Computed values

Hf2TaC2N [P3m1], (11-20) surface, 4.8 Å film; r²SCAN; density of states N(E) averaged over approximately EF ± 0.2 eV: 0.403 states/eV per atom
Ta5Mo4Fe [P4/mmm], neutral Mo vacancy (14-fold site), 40-atom cell; SOGGA11; density of states N(E) averaged over approximately EF ± 0.4 eV: 0.773 states/eV per atom; spin polarisation near the Fermi level: 4.52 %; net spin magnetisation per cell: 2.129 μB; largest atomic spin magnetic moment: 0.869 μB
RbVBr₃, (10-10) film, roughly 13 Å in thickness, outermost Rb sites occupied by Cs; HSE; largest atomic spin magnetic moment: 2.661 μB
Ba2SrPbO5 [P-42m]; WC (remark: doubtful: it includes the strain energy of another functional's geometry); energy of mixing ΔE_mix (reference states: Ba₃PbO₅ and Sr₃PbO₅, both in space group P4̄3m): 0.850 meV per atom